DFT results

Compound; Symmetry; Functional; Result
La2Y3Se4; Immm, No. 71; r2SCAN+rVV10; band centre from the Fermi level (filled shells, Se 4p) -4.85 eV
La4GeP2S; P2/m, No. 10; r2SCAN+rVV10; "band centre from the Fermi level (filled shells, Ge 4p) -0.86 eV; electrons per atom (filled shells, P 3p) 3.9; band centre from the Fermi level (filled shells, P 3p) -2.04 eV; electrons per atom (filled shells, S 3p) 4.7; band centre from the Fermi level (filled shells, S 3p) -3.71 eV"